Computed values

compound	symmetry	functional	calculated electronic band gap [eV]
tetragonal YbNi2As2	No. 139	DFT-HSE06	0.00